MnFe3 [C2/m] | DFT (LDA) | volume 9.7 A^3/atom